Calculated properties

Mo-doped MgZnO2 (Pmc2₁) with 3.12% of the Zn sites replaced by Mo (6.6×10²⁰ cm⁻³), ordered alloy, periodic array of neutral dopants, at the undoped r2SCAN lattice, site symmetry 1, no spin-orbit coupling by r2SCAN (remark: not checked against measurements; another form is close in energy, and other methods may prefer it) => calculated centroid of the majority-spin Mo d-derived in-gap level, measured from the valence band maximum 1.67 eV, calculated onset of the majority-spin Mo d-derived gap states above the VBM 1.56 eV, calculated upper edge of the majority-spin Mo d in-gap level relative to the VBM 1.77 eV, filling fraction of the majority-spin Mo d state in the bandgap 100 %, fraction on Mo of the majority-spin Mo d level in the gap 77 %